Calculated properties

Compound	Space group	Functional	Remark	Result
cubic BaBiO3	Fm-3m	r2SCAN	has imaginary modes	most imaginary phonon frequency -130 cm-1
orthorhombic BiNO4	Aem2	r2SCAN+rVV10	has imaginary modes	most imaginary phonon frequency -51 cm-1; highest phonon frequency 1641 cm-1; highest longitudinal phonon frequency at gamma 1641 cm-1
BaTaS3	P63/mmc	r2SCAN	has imaginary modes	most imaginary phonon frequency -30 cm-1; highest phonon frequency 393 cm-1
CaNiF5	C2/c	r2SCAN+U	has imaginary modes	most imaginary phonon frequency -34 cm-1; highest phonon frequency 724 cm-1; highest longitudinal phonon frequency at gamma 724 cm-1
cubic Cr4NiSe8Zn	F-43m	r2SCAN	has imaginary modes	most imaginary phonon frequency -61 cm-1
monoclinic ordered Ba0.5Sr0.5O2	C2/m	r2SCAN	has imaginary modes	most imaginary phonon frequency -124 cm-1; highest phonon frequency 910 cm-1
Nb5O12F	Pmma	r2SCAN	has imaginary modes	most imaginary phonon frequency -166 cm-1; highest phonon frequency 973 cm-1; highest longitudinal phonon frequency at gamma 955 cm-1
MnTiWO6	P-31c	r2SCAN+U	has imaginary modes	most imaginary phonon frequency -86 cm-1; highest phonon frequency 797 cm-1
monoclinic Ag2Cr2PS6	C2/m	r2SCAN	has imaginary modes	most imaginary phonon frequency -26 cm-1; highest phonon frequency 424 cm-1; highest longitudinal phonon frequency at gamma 424 cm-1
monoclinic Te4V3	C2/m	r2SCAN	has imaginary modes	most imaginary phonon frequency -39 cm-1; highest phonon frequency 229 cm-1
monoclinic IrO6ScSr2	C2/m	r2SCAN	has imaginary modes	most imaginary phonon frequency -42 cm-1
orthorhombic F2OSi	Pbcm	r2SCAN+rVV10	has imaginary modes	most imaginary phonon frequency -25 cm-1; highest phonon frequency 1291 cm-1; highest longitudinal phonon frequency at gamma 1291 cm-1
monoclinic AlF5Zn	C2/c	r2SCAN	has imaginary modes	most imaginary phonon frequency -33 cm-1; highest phonon frequency 784 cm-1; highest longitudinal phonon frequency at gamma 784 cm-1
tetragonal Ca3Ga2O6	I4/mmm	r2SCAN	has imaginary modes	most imaginary phonon frequency -81 cm-1; highest phonon frequency 773 cm-1; highest longitudinal phonon frequency at gamma 768 cm-1
orthorhombic AlCrF5	Immm	r2SCAN+U	has imaginary modes	most imaginary phonon frequency -141 cm-1; highest phonon frequency 791 cm-1; highest longitudinal phonon frequency at gamma 791 cm-1
orthorhombic C6H8NNaO5	Ima2	r2SCAN+rVV10	has imaginary modes	most imaginary phonon frequency -52 cm-1; highest phonon frequency 3580 cm-1; highest longitudinal phonon frequency at gamma 3580 cm-1
glaserite-type LuO8P2Rb3	-	r2SCAN	has imaginary modes	most imaginary phonon frequency -51 cm-1; highest phonon frequency 1163 cm-1; highest longitudinal phonon frequency at gamma 1163 cm-1
monoclinic CaF8Y2	C2/m	r2SCAN	has imaginary modes	most imaginary phonon frequency -117 cm-1; highest phonon frequency 520 cm-1; highest longitudinal phonon frequency at gamma 520 cm-1
monoclinic AsO4Ta	C2/m	r2SCAN+rVV10	has imaginary modes	most imaginary phonon frequency -13 cm-1; highest phonon frequency 940 cm-1; highest longitudinal phonon frequency at gamma 940 cm-1
hexagonal AlNiZr	P-62m	r2SCAN	has imaginary modes	most imaginary phonon frequency -34 cm-1; highest phonon frequency 368 cm-1
hexagonal OSc3	P6322	r2SCAN	has imaginary modes	most imaginary phonon frequency -141 cm-1; highest phonon frequency 374 cm-1
monoclinic KLaS4Si	P21/m	r2SCAN+rVV10	has imaginary modes	most imaginary phonon frequency -35 cm-1; highest phonon frequency 596 cm-1; highest longitudinal phonon frequency at gamma 596 cm-1
cubic AlF3	Pm-3m	r2SCAN	has imaginary modes	most imaginary phonon frequency -62 cm-1; highest phonon frequency 814 cm-1; highest longitudinal phonon frequency at gamma 814 cm-1
monoclinic In2STe2	C2/m	r2SCAN+rVV10	has imaginary modes	most imaginary phonon frequency -31 cm-1; highest phonon frequency 376 cm-1
monoclinic AuBaScTe3	P21/m	r2SCAN+rVV10	has imaginary modes	most imaginary phonon frequency -6 cm-1; highest phonon frequency 242 cm-1; highest longitudinal phonon frequency at gamma 242 cm-1
tetragonal Bi2Ca2SeSr2	I4/mmm	r2SCAN+rVV10	has imaginary modes	most imaginary phonon frequency -60 cm-1; highest phonon frequency 358 cm-1; highest longitudinal phonon frequency at gamma 358 cm-1
monoclinic MgMoO6Sr2	C2/m	r2SCAN	has imaginary modes	most imaginary phonon frequency -27 cm-1; highest phonon frequency 823 cm-1
BiCoF5	C2/c	r2SCAN+U	has imaginary modes	most imaginary phonon frequency -17 cm-1; highest phonon frequency 573 cm-1; highest longitudinal phonon frequency at gamma 562 cm-1
orthorhombic MnO4V	Cmcm	r2SCAN+U	has imaginary modes	most imaginary phonon frequency -213 cm-1; highest phonon frequency 992 cm-1; highest longitudinal phonon frequency at gamma 991 cm-1
cubic FeO6OsSr2	Fm-3m	r2SCAN+U	has imaginary modes	most imaginary phonon frequency -128 cm-1; highest phonon frequency 815 cm-1
trigonal BaCaMgO8Si2Sr	P3m1	r2SCAN	has imaginary modes	most imaginary phonon frequency -136 cm-1; highest phonon frequency 1088 cm-1; highest longitudinal phonon frequency at gamma 1087 cm-1
monoclinic GeLiO5Sb	C2/c	r2SCAN	has imaginary modes	most imaginary phonon frequency -103 cm-1; highest phonon frequency 913 cm-1; highest longitudinal phonon frequency at gamma 913 cm-1